Relaxed structures from a DFT study of SiHI2 adsorbed on Si-terminated PtSi(011) (axes b < a < c) precovered with 17.7 Pt per nm²

They can include metastable forms and reference structures, such as a clean host or a free molecule. Learned potentials proposed many of the starting structures, and made any amorphous part.

A slab (HI2Pt76Si49), relaxed in rev-vdW-DF2 with the first 48 atoms held:
128
Lattice="13.2958 0 0 -5.9615 11.8844 0 0 0 27.5" pbc="T T F"
Si 6.135 1.099 6
Si 12.101 1.52 6
Si 1.321 4.07 6
Si 7.286 4.491 6
Si -3.494 7.041 6
Si 2.472 7.462 6
Si 4.988 10.012 6
Si -2.342 10.433 6
Pt 3.877 0.831 6.859
Pt 8.06 2.352 6.859
Pt -0.938 3.802 6.859
Pt 3.245 5.323 6.859
Pt 7.544 6.773 6.859
Pt -1.569 8.294 6.859
Pt 2.729 9.744 6.859
Pt 6.912 11.265 6.859
Pt 10.164 0.376 7.21
Pt 1.167 1.826 7.21
Pt 5.35 3.347 7.21
Pt 9.648 4.797 7.21
Pt 0.535 6.318 7.21
Pt 4.834 7.768 7.21
Pt -4.279 9.289 7.21
Pt 0.019 10.739 7.21
Si 7.906 0.108 8.069
Si 10.422 2.658 8.069
Si 3.091 3.079 8.069
Si 5.607 5.629 8.069
Si -1.723 6.051 8.069
Si 0.793 8.601 8.069
Si 6.758 9.022 8.069
Si -4.021 11.572 8.069
Si 4.608 0.151 9.099
Si 7.124 2.701 9.099
Si -0.206 3.122 9.099
Si 2.31 5.672 9.099
Si 8.275 6.093 9.099
Si -2.505 8.643 9.099
Si 3.461 9.065 9.099
Si 5.977 11.615 9.099
Pt 0.567 0.984 9.958
Pt 4.866 2.433 9.958
Pt 9.049 3.955 9.958
Pt 0.051 5.405 9.958
Pt 4.234 6.926 9.958
Pt 8.533 8.376 9.958
Pt -0.58 9.897 9.958
Pt 3.719 11.347 9.958
Pt 11.152 1.956 10.236
Pt 2.163 3.427 10.224
Pt 1.528 7.896 10.239
Pt 5.826 9.377 10.228
Pt 6.946 0.462 10.263
Pt 6.343 4.944 10.32
Pt -2.69 6.393 10.268
Pt -3.282 10.881 10.293
Si 8.869 1.711 11.135
Si -1.938 4.253 11.093
Si -0.744 7.629 11.11
Si 1.729 10.204 11.08
Si 2.926 1.267 11.178
Si 4.106 4.628 11.196
Si 6.579 7.228 11.181
Si 7.788 10.556 11.194
Si 0.784 4.648 12.207
Si 9.156 7.573 12.247
Si 4.479 10.617 12.219
Si -0.442 1.217 12.332
Si 5.505 1.655 12.263
Si 7.991 4.245 12.285
Si 3.265 7.172 12.329
Si -1.597 10.186 12.274
Pt 1.548 2.451 12.773
Pt 5.231 8.418 12.8
Pt 10.455 1.073 12.881
Pt 0.848 6.999 12.895
Pt 10.005 5.396 12.982
Pt 0.416 11.361 12.989
Pt 2.502 9.429 13.136
Pt -3.923 9.841 13.115
Pt -1.201 3.507 13.176
Pt 5.667 3.919 13.15
Pt 3.046 4.993 13.244
Pt -1.804 7.914 13.233
Pt 3.609 0.469 13.349
Pt 7.81 1.992 13.291
Pt 6.777 10.894 13.277
Pt 7.254 6.414 13.359
Si 0.189 9.181 14.187
Si 9.732 3.239 14.279
Si -0.894 5.794 14.275
Si 2.72 11.722 14.29
Si 4.374 2.423 14.684
Si 8.005 8.364 14.668
Pt 0.056 1.483 14.865
Pt 3.78 7.348 14.859
Si -4.243 11.6 14.851
Si 5.586 5.562 15.043
Pt 2.214 3.249 15.319
Pt 5.196 11.766 15.328
Pt 1.535 5.863 15.396
Pt 5.922 9.177 15.427
Pt -3.223 7.798 15.641
Pt 6.433 1.833 15.793
Pt 10.499 5.124 15.84
Pt 3.385 9.954 15.82
Pt -0.299 4.061 15.866
Pt 0.881 11.057 15.924
Pt 11.013 2.363 16.049
Pt 4.408 0.096 16.09
Pt 1.361 8.352 16.056
Pt 8.048 6.062 16.207
Pt -1.089 9.335 16.181
Pt 8.561 3.332 16.42
Pt -0.745 6.734 16.434
Pt 8.91 0.727 16.455
Pt 3.732 5.148 16.537
Pt -3.461 10.251 16.626
Pt 7.374 11.181 16.615
Pt 2.025 1.044 16.845
Pt 5.62 7.018 16.942
Pt 6.17 4.302 16.992
Pt 4.151 2.593 17.082
Pt 7.764 8.608 17.232
Si 9.35 5.111 18.007
H 10.462 4.847 18.966
I 9.011 7.606 19.303
I 7.592 3.658 19.414

A slab (HI2Pt76Si49), relaxed in rev-vdW-DF2 with the first 48 atoms held:
128
Lattice="13.2958 0 0 -5.9615 11.8844 0 0 0 27.5" pbc="T T F"
Si 6.135 1.099 6
Si 12.101 1.52 6
Si 1.321 4.07 6
Si 7.286 4.491 6
Si -3.494 7.041 6
Si 2.472 7.462 6
Si 4.988 10.012 6
Si -2.342 10.433 6
Pt 3.877 0.831 6.859
Pt 8.06 2.352 6.859
Pt -0.938 3.802 6.859
Pt 3.245 5.323 6.859
Pt 7.544 6.773 6.859
Pt -1.569 8.294 6.859
Pt 2.729 9.744 6.859
Pt 6.912 11.265 6.859
Pt 10.164 0.376 7.21
Pt 1.167 1.826 7.21
Pt 5.35 3.347 7.21
Pt 9.648 4.797 7.21
Pt 0.535 6.318 7.21
Pt 4.834 7.768 7.21
Pt -4.279 9.289 7.21
Pt 0.019 10.739 7.21
Si 7.906 0.108 8.069
Si 10.422 2.658 8.069
Si 3.091 3.079 8.069
Si 5.607 5.629 8.069
Si -1.723 6.051 8.069
Si 0.793 8.601 8.069
Si 6.758 9.022 8.069
Si -4.021 11.572 8.069
Si 4.608 0.151 9.099
Si 7.124 2.701 9.099
Si -0.206 3.122 9.099
Si 2.31 5.672 9.099
Si 8.275 6.093 9.099
Si -2.505 8.643 9.099
Si 3.461 9.065 9.099
Si 5.977 11.615 9.099
Pt 0.567 0.984 9.958
Pt 4.866 2.433 9.958
Pt 9.049 3.955 9.958
Pt 0.051 5.405 9.958
Pt 4.234 6.926 9.958
Pt 8.533 8.376 9.958
Pt -0.58 9.897 9.958
Pt 3.719 11.347 9.958
Pt 2.161 3.43 10.229
Pt 1.513 7.901 10.229
Pt 5.827 9.38 10.219
Pt 6.939 0.454 10.26
Pt 11.154 1.971 10.264
Pt 6.351 4.936 10.271
Pt -2.682 6.401 10.268
Pt -3.278 10.887 10.309
Si 8.877 1.685 11.13
Si -1.926 4.272 11.108
Si 6.605 7.214 11.132
Si 1.701 10.198 11.095
Si 2.934 1.269 11.203
Si 4.123 4.618 11.171
Si -0.781 7.668 11.154
Si 7.779 10.578 11.187
Si 9.222 7.613 12.233
Si 4.432 10.587 12.211
Si -0.448 1.216 12.31
Si 5.508 1.646 12.27
Si 8.064 4.223 12.263
Si 0.788 4.682 12.255
Si 3.194 7.102 12.305
Si -1.613 10.186 12.315
Pt 5.171 8.351 12.721
Pt 1.523 2.446 12.781
Pt 0.832 7.047 12.846
Pt 10.455 1.057 12.91
Pt 10.042 5.422 12.979
Pt 0.377 11.357 13.026
Pt 5.745 3.937 13.06
Pt -3.945 9.883 13.111
Pt -1.169 3.494 13.194
Pt 2.457 9.449 13.159
Pt 6.689 10.908 13.23
Pt 7.813 1.969 13.264
Pt 3.11 4.89 13.264
Pt 7.315 6.434 13.277
Pt -1.807 7.926 13.347
Pt 3.612 0.52 13.402
Si 9.812 3.225 14.215
Si 2.663 11.688 14.276
Si -0.961 5.816 14.43
Si 0.143 9.157 14.365
Si 8.037 8.393 14.63
Si 4.407 2.567 14.662
Si 5.487 5.797 14.762
Pt 3.661 7.292 14.781
Pt -0.005 1.375 14.85
Si -4.162 11.533 14.956
Pt 1.405 5.769 15.196
Pt 5.825 9.12 15.249
Pt 2.216 3.172 15.29
Pt 5.121 11.733 15.386
Pt -3.259 7.668 15.737
Pt 6.319 1.688 15.809
Pt 10.443 5.045 15.839
Pt 3.308 9.923 15.832
Pt -0.346 3.836 15.999
Pt 7.906 5.959 16.019
Pt 0.802 10.943 16.005
Pt 10.861 2.324 16.128
Pt 8.397 3.333 16.126
Pt 1.387 8.229 16.185
Pt -1.646 11.844 16.179
Pt 8.787 0.708 16.418
Pt -1.113 9.175 16.417
Pt 5.898 4.237 16.451
Pt 7.324 11.035 16.542
Pt -3.524 10.116 16.751
Pt 1.905 0.985 16.896
Pt -0.658 6.473 16.861
Pt 5.561 6.872 16.939
Pt 7.742 8.443 17.014
Pt 4.06 2.483 17.078
Pt 3.233 5.072 17.136
Si 0.974 4.84 17.629
I 3.347 7.49 18.361
I -1.617 7.83 18.928
H 0.71 4.476 19.063

A slab (HI2Pt76Si49), relaxed in rev-vdW-DF2 with the first 48 atoms held:
128
Lattice="13.2958 0 0 -5.9615 11.8844 0 0 0 27.5" pbc="T T F"
Si 6.135 1.099 6
Si 12.101 1.52 6
Si 1.321 4.07 6
Si 7.286 4.491 6
Si -3.494 7.041 6
Si 2.472 7.462 6
Si 4.988 10.012 6
Si -2.342 10.433 6
Pt 3.877 0.831 6.859
Pt 8.06 2.352 6.859
Pt -0.938 3.802 6.859
Pt 3.245 5.323 6.859
Pt 7.544 6.773 6.859
Pt -1.569 8.294 6.859
Pt 2.729 9.744 6.859
Pt 6.912 11.265 6.859
Pt 10.164 0.376 7.21
Pt 1.167 1.826 7.21
Pt 5.35 3.347 7.21
Pt 9.648 4.797 7.21
Pt 0.535 6.318 7.21
Pt 4.834 7.768 7.21
Pt -4.279 9.289 7.21
Pt 0.019 10.739 7.21
Si 7.906 0.108 8.069
Si 10.422 2.658 8.069
Si 3.091 3.079 8.069
Si 5.607 5.629 8.069
Si -1.723 6.051 8.069
Si 0.793 8.601 8.069
Si 6.758 9.022 8.069
Si -4.021 11.572 8.069
Si 4.608 0.151 9.099
Si 7.124 2.701 9.099
Si -0.206 3.122 9.099
Si 2.31 5.672 9.099
Si 8.275 6.093 9.099
Si -2.505 8.643 9.099
Si 3.461 9.065 9.099
Si 5.977 11.615 9.099
Pt 0.567 0.984 9.958
Pt 4.866 2.433 9.958
Pt 9.049 3.955 9.958
Pt 0.051 5.405 9.958
Pt 4.234 6.926 9.958
Pt 8.533 8.376 9.958
Pt -0.58 9.897 9.958
Pt 3.719 11.347 9.958
Pt 11.149 1.96 10.244
Pt 2.16 3.437 10.219
Pt 1.527 7.906 10.229
Pt 5.829 9.377 10.233
Pt 6.945 0.455 10.27
Pt 6.349 4.934 10.297
Pt -2.686 6.394 10.255
Pt -3.287 10.879 10.294
Si 8.869 1.705 11.14
Si -1.92 4.253 11.093
Si -0.764 7.646 11.119
Si 1.726 10.201 11.099
Si 2.927 1.272 11.151
Si 4.117 4.628 11.177
Si 6.575 7.215 11.173
Si 7.786 10.559 11.211
Si 5.519 1.641 12.242
Si 0.806 4.668 12.212
Si 4.461 10.619 12.229
Si -0.448 1.191 12.336
Si 8.011 4.211 12.3
Si 3.247 7.165 12.321
Si 9.173 7.576 12.251
Si -1.595 10.164 12.285
Pt 1.52 2.431 12.742
Pt 0.854 7.051 12.845
Pt 5.21 8.41 12.802
Pt 10.48 1.099 12.9
Pt 10 5.384 12.918
Pt 0.403 11.349 13.005
Pt 5.687 3.908 13.116
Pt -3.933 9.852 13.115
Pt -1.167 3.518 13.195
Pt 3.08 4.963 13.24
Pt 2.496 9.46 13.173
Pt 3.612 0.468 13.301
Pt 7.809 1.961 13.289
Pt 7.241 6.422 13.333
Pt -1.803 7.897 13.283
Pt 6.73 10.872 13.287
Si 9.863 3.122 14.303
Si -0.857 5.796 14.297
Si 0.181 9.177 14.255
Si 2.738 11.722 14.341
Si 4.395 2.403 14.645
Si 7.923 8.413 14.612
Pt 0.134 1.29 14.817
Si 5.377 5.639 14.888
Pt 3.678 7.397 14.88
Si -4.056 11.568 14.982
Pt 2.249 3.184 15.251
Pt 1.457 5.83 15.262
Pt 5.138 11.838 15.331
Pt 5.866 9.205 15.432
Pt -3.331 7.796 15.62
Pt 10.391 5.15 15.688
Pt 6.366 1.751 15.81
Pt -0.222 3.896 15.851
Pt 3.334 9.951 15.899
Pt 0.803 11.004 15.937
Pt 7.947 6.022 16.049
Pt 4.273 0.071 16.09
Pt 1.299 8.294 16.135
Pt 8.472 3.337 16.211
Pt -1.172 9.273 16.226
Pt 8.821 0.723 16.506
Pt 10.97 2.398 16.482
Pt 3.623 5.17 16.594
Pt -0.808 6.657 16.563
Pt 6.105 4.258 16.678
Pt -3.552 10.21 16.812
Pt 7.169 11.124 16.833
Pt 5.585 6.954 16.879
Pt 1.95 1.05 17.053
Pt 4.104 2.591 17.065
Pt 7.7 8.515 17.193
Si -1.672 4.567 17.555
I -0.435 1.357 18.406
H -1.696 4.58 19.05
I -3.862 8.491 19.144

A slab (HI2Pt76Si49), relaxed in rev-vdW-DF2 with the first 48 atoms held:
128
Lattice="13.2958 0 0 -5.9615 11.8844 0 0 0 27.5" pbc="T T F"
Si 6.135 1.099 6
Si 12.101 1.52 6
Si 1.321 4.07 6
Si 7.286 4.491 6
Si -3.494 7.041 6
Si 2.472 7.462 6
Si 4.988 10.012 6
Si -2.342 10.433 6
Pt 3.877 0.831 6.859
Pt 8.06 2.352 6.859
Pt -0.938 3.802 6.859
Pt 3.245 5.323 6.859
Pt 7.544 6.773 6.859
Pt -1.569 8.294 6.859
Pt 2.729 9.744 6.859
Pt 6.912 11.265 6.859
Pt 10.164 0.376 7.21
Pt 1.167 1.826 7.21
Pt 5.35 3.347 7.21
Pt 9.648 4.797 7.21
Pt 0.535 6.318 7.21
Pt 4.834 7.768 7.21
Pt -4.279 9.289 7.21
Pt 0.019 10.739 7.21
Si 7.906 0.108 8.069
Si 10.422 2.658 8.069
Si 3.091 3.079 8.069
Si 5.607 5.629 8.069
Si -1.723 6.051 8.069
Si 0.793 8.601 8.069
Si 6.758 9.022 8.069
Si -4.021 11.572 8.069
Si 4.608 0.151 9.099
Si 7.124 2.701 9.099
Si -0.206 3.122 9.099
Si 2.31 5.672 9.099
Si 8.275 6.093 9.099
Si -2.505 8.643 9.099
Si 3.461 9.065 9.099
Si 5.977 11.615 9.099
Pt 0.567 0.984 9.958
Pt 4.866 2.433 9.958
Pt 9.049 3.955 9.958
Pt 0.051 5.405 9.958
Pt 4.234 6.926 9.958
Pt 8.533 8.376 9.958
Pt -0.58 9.897 9.958
Pt 3.719 11.347 9.958
Pt 11.151 1.954 10.246
Pt 2.159 3.429 10.229
Pt 1.526 7.898 10.239
Pt 5.831 9.374 10.223
Pt 6.938 0.455 10.262
Pt 6.35 4.94 10.289
Pt -2.685 6.402 10.258
Pt -3.281 10.89 10.327
Si 8.882 1.685 11.123
Si -1.939 4.263 11.085
Si -0.76 7.653 11.124
Si 1.712 10.201 11.095
Si 2.917 1.281 11.197
Si 4.12 4.618 11.182
Si 6.596 7.212 11.174
Si 7.783 10.565 11.196
Si 0.816 4.679 12.221
Si 4.431 10.592 12.213
Si -0.416 1.242 12.303
Si 5.495 1.645 12.254
Si 8.044 4.243 12.274
Si 3.204 7.157 12.322
Si 9.179 7.609 12.26
Si -1.631 10.194 12.285
Pt 1.559 2.471 12.805
Pt 5.198 8.388 12.755
Pt 10.467 1.046 12.917
Pt 0.811 7.02 12.879
Pt 10.049 5.419 12.996
Pt 0.369 11.358 13.013
Pt -1.158 3.493 13.145
Pt 5.72 3.912 13.099
Pt 7.823 1.977 13.245
Pt 2.447 9.452 13.172
Pt -3.954 9.881 13.176
Pt 6.708 10.953 13.226
Pt 3.119 4.952 13.269
Pt 7.282 6.414 13.342
Pt -1.824 7.939 13.262
Pt 3.601 0.487 13.388
Si 9.831 3.234 14.193
Si -0.952 5.8 14.305
Si 0.092 9.217 14.307
Si 2.681 11.715 14.299
Si 4.39 2.452 14.68
Si 8.061 8.349 14.676
Si 5.362 5.686 14.804
Pt 0.083 1.448 14.883
Pt 3.712 7.45 14.861
Si -4.166 11.599 14.959
Pt 1.535 5.836 15.308
Pt 5.904 9.197 15.281
Pt 2.275 3.238 15.409
Pt 5.214 11.802 15.406
Pt 6.424 1.806 15.704
Pt -3.157 7.75 15.749
Pt -0.264 4.026 15.83
Pt 3.388 10.01 15.872
Pt 10.533 5.096 15.953
Pt 0.906 11.041 15.997
Pt 11.004 2.409 16.073
Pt 8.1 6.038 16.087
Pt 1.403 8.317 16.07
Pt 8.547 3.385 16.172
Pt 4.449 0.1 16.29
Pt 8.905 0.782 16.436
Pt -1.025 9.288 16.4
Pt -0.701 6.672 16.471
Pt 6.173 4.318 16.554
Pt 3.71 5.262 16.606
Pt 7.396 11.097 16.565
Pt 5.708 6.988 16.81
Pt -3.438 10.197 16.838
Pt 1.98 1.084 16.962
Pt 7.837 8.532 17.057
Pt 4.132 2.704 17.207
Si -2.549 11.724 18.507
I -1.267 9.532 19.31
I 5.136 1.725 19.449
H -3.378 11.81 19.749

A slab (HI2Pt76Si49), relaxed in rev-vdW-DF2 with the first 48 atoms held:
128
Lattice="13.2958 0 0 -5.9615 11.8844 0 0 0 27.5" pbc="T T F"
Si 6.135 1.099 6
Si 12.101 1.52 6
Si 1.321 4.07 6
Si 7.286 4.491 6
Si -3.494 7.041 6
Si 2.472 7.462 6
Si 4.988 10.012 6
Si -2.342 10.433 6
Pt 3.877 0.831 6.859
Pt 8.06 2.352 6.859
Pt -0.938 3.802 6.859
Pt 3.245 5.323 6.859
Pt 7.544 6.773 6.859
Pt -1.569 8.294 6.859
Pt 2.729 9.744 6.859
Pt 6.912 11.265 6.859
Pt 10.164 0.376 7.21
Pt 1.167 1.826 7.21
Pt 5.35 3.347 7.21
Pt 9.648 4.797 7.21
Pt 0.535 6.318 7.21
Pt 4.834 7.768 7.21
Pt -4.279 9.289 7.21
Pt 0.019 10.739 7.21
Si 7.906 0.108 8.069
Si 10.422 2.658 8.069
Si 3.091 3.079 8.069
Si 5.607 5.629 8.069
Si -1.723 6.051 8.069
Si 0.793 8.601 8.069
Si 6.758 9.022 8.069
Si -4.021 11.572 8.069
Si 4.608 0.151 9.099
Si 7.124 2.701 9.099
Si -0.206 3.122 9.099
Si 2.31 5.672 9.099
Si 8.275 6.093 9.099
Si -2.505 8.643 9.099
Si 3.461 9.065 9.099
Si 5.977 11.615 9.099
Pt 0.567 0.984 9.958
Pt 4.866 2.433 9.958
Pt 9.049 3.955 9.958
Pt 0.051 5.405 9.958
Pt 4.234 6.926 9.958
Pt 8.533 8.376 9.958
Pt -0.58 9.897 9.958
Pt 3.719 11.347 9.958
Pt 11.152 1.951 10.22
Pt 2.163 3.43 10.236
Pt 5.831 9.379 10.23
Pt 6.945 0.452 10.257
Pt 6.341 4.938 10.304
Pt -2.687 6.402 10.255
Pt 1.526 7.906 10.257
Pt -3.289 10.889 10.305
Si 8.879 1.689 11.119
Si -1.939 4.26 11.061
Si -0.75 7.645 11.131
Si 1.738 10.204 11.132
Si 2.905 1.284 11.185
Si 4.124 4.613 11.229
Si 6.591 7.212 11.165
Si 7.773 10.572 11.199
Si 0.815 4.701 12.211
Si 4.447 10.602 12.215
Si -0.393 1.236 12.293
Si 5.5 1.682 12.269
Si 8.04 4.223 12.289
Si 3.224 7.169 12.324
Si 9.177 7.607 12.251
Si -1.634 10.212 12.272
Pt 10.524 1.084 12.849
Pt 1.543 2.487 12.823
Pt 5.208 8.39 12.766
Pt 0.836 7.054 12.928
Pt 0.375 11.379 12.944
Pt 10.055 5.427 12.967
Pt -1.147 3.515 13.12
Pt -3.971 9.883 13.132
Pt 5.711 3.937 13.185
Pt -1.836 7.957 13.249
Pt 7.856 1.944 13.28
Pt 3.045 4.976 13.281
Pt 7.3 6.423 13.324
Pt 2.519 9.487 13.257
Pt 6.715 10.95 13.26
Pt 3.566 0.509 13.355
Si 9.905 3.19 14.167
Si 0.142 9.226 14.205
Si -0.968 5.813 14.258
Si 2.753 11.75 14.403
Si 7.975 8.411 14.645
Si 4.259 2.489 14.658
Pt 3.691 7.393 14.849
Pt -0.05 1.506 14.896
Si 5.51 5.729 14.917
Si -4.296 11.655 14.858
Pt 5.82 9.218 15.3
Pt 5.002 11.858 15.329
Pt 1.493 5.853 15.44
Pt 2.164 3.256 15.457
Pt 6.339 1.916 15.613
Pt -0.371 4.076 15.83
Pt -3.289 7.774 15.781
Pt 0.84 11.125 15.777
Pt 10.427 5.147 15.856
Pt 4.334 0.127 16.049
Pt 3.301 9.912 15.992
Pt 8.463 3.464 16.093
Pt 7.96 6.061 16.102
Pt 1.254 8.348 16.084
Pt 10.927 2.436 16.157
Pt -1.167 9.359 16.181
Pt -0.813 6.731 16.412
Pt 3.801 5.146 16.456
Pt -3.533 10.28 16.637
Pt 7.257 11.175 16.552
Pt 8.74 0.892 16.935
Pt 1.932 1.038 16.879
Pt 5.626 7.025 16.902
Pt 7.756 8.6 17.047
Pt 4.066 2.611 17.227
Pt 6.196 4.286 17.166
Si 7.446 2.472 18.111
I 3.679 10.805 18.494
I 5.267 1.282 19.184
H 8.06 2.822 19.435

A slab (HI2Pt76Si49), relaxed in rev-vdW-DF2 with the first 48 atoms held:
128
Lattice="13.2958 0 0 -5.9615 11.8844 0 0 0 27.5" pbc="T T F"
Si 6.135 1.099 6
Si 12.101 1.52 6
Si 1.321 4.07 6
Si 7.286 4.491 6
Si -3.494 7.041 6
Si 2.472 7.462 6
Si 4.988 10.012 6
Si -2.342 10.433 6
Pt 3.877 0.831 6.859
Pt 8.06 2.352 6.859
Pt -0.938 3.802 6.859
Pt 3.245 5.323 6.859
Pt 7.544 6.773 6.859
Pt -1.569 8.294 6.859
Pt 2.729 9.744 6.859
Pt 6.912 11.265 6.859
Pt 10.164 0.376 7.21
Pt 1.167 1.826 7.21
Pt 5.35 3.347 7.21
Pt 9.648 4.797 7.21
Pt 0.535 6.318 7.21
Pt 4.834 7.768 7.21
Pt -4.279 9.289 7.21
Pt 0.019 10.739 7.21
Si 7.906 0.108 8.069
Si 10.422 2.658 8.069
Si 3.091 3.079 8.069
Si 5.607 5.629 8.069
Si -1.723 6.051 8.069
Si 0.793 8.601 8.069
Si 6.758 9.022 8.069
Si -4.021 11.572 8.069
Si 4.608 0.151 9.099
Si 7.124 2.701 9.099
Si -0.206 3.122 9.099
Si 2.31 5.672 9.099
Si 8.275 6.093 9.099
Si -2.505 8.643 9.099
Si 3.461 9.065 9.099
Si 5.977 11.615 9.099
Pt 0.567 0.984 9.958
Pt 4.866 2.433 9.958
Pt 9.049 3.955 9.958
Pt 0.051 5.405 9.958
Pt 4.234 6.926 9.958
Pt 8.533 8.376 9.958
Pt -0.58 9.897 9.958
Pt 3.719 11.347 9.958
Pt 2.163 3.441 10.22
Pt 1.522 7.901 10.22
Pt 5.826 9.369 10.22
Pt 6.939 0.455 10.261
Pt 11.164 1.974 10.269
Pt 6.341 4.944 10.301
Pt -2.68 6.397 10.265
Pt -3.285 10.882 10.306
Si 8.888 1.691 11.114
Si -1.925 4.267 11.139
Si -0.761 7.647 11.138
Si 1.716 10.199 11.077
Si 2.916 1.277 11.167
Si 4.104 4.631 11.198
Si 6.593 7.216 11.191
Si 7.784 10.562 11.193
Si 5.481 1.642 12.247
Si 0.784 4.678 12.229
Si 4.455 10.616 12.211
Si -0.422 1.249 12.329
Si 7.99 4.258 12.262
Si 3.256 7.162 12.305
Si 9.176 7.598 12.267
Si -1.624 10.151 12.292
Pt 1.559 2.486 12.765
Pt 0.883 7.043 12.837
Pt 5.208 8.409 12.783
Pt 10.465 1.075 12.926
Pt 9.997 5.402 12.964
Pt 0.382 11.347 12.993
Pt 5.68 3.908 13.104
Pt 2.479 9.453 13.146
Pt -3.941 9.872 13.149
Pt 7.786 1.974 13.22
Pt 6.72 10.947 13.228
Pt 3.603 0.478 13.328
Pt -1.164 3.52 13.257
Pt 3.099 4.992 13.294
Pt -1.777 7.871 13.318
Pt 7.24 6.429 13.371
Si 9.716 3.257 14.161
Si 0.16 9.187 14.235
Si 2.661 11.724 14.239
Si -0.852 5.726 14.349
Si 4.364 2.43 14.682
Si 8.038 8.383 14.659
Pt 0.16 1.428 14.828
Si 5.295 5.645 14.836
Pt 3.672 7.461 14.88
Si -4.091 11.598 14.996
Pt 2.228 3.251 15.312
Pt 1.385 5.825 15.268
Pt 5.894 9.238 15.32
Pt 5.247 11.822 15.395
Pt 6.441 1.863 15.793
Pt 10.602 5.173 15.839
Pt -3.164 7.828 15.774
Pt 3.379 10.052 15.838
Pt 11.051 2.468 15.908
Pt 0.891 11.118 15.961
Pt 4.359 0.171 16.105
Pt 8.133 6.073 16.088
Pt 1.377 8.38 16.085
Pt 8.577 3.454 16.205
Pt 8.924 0.838 16.336
Pt -1.053 9.429 16.281
Pt -0.145 3.989 16.542
Pt 6.183 4.367 16.615
Pt -0.771 6.863 16.637
Pt 7.403 11.129 16.603
Pt 3.656 5.296 16.659
Pt 5.723 7.017 16.789
Pt -3.42 10.259 16.815
Pt 7.86 8.564 17.049
Pt 2.044 1.07 17.076
Pt 4.185 2.686 17.069
Si 0.142 5.515 18.238
I 0.023 2.1 18.469
I 2.478 5.852 19.134
H -0.638 5.387 19.509
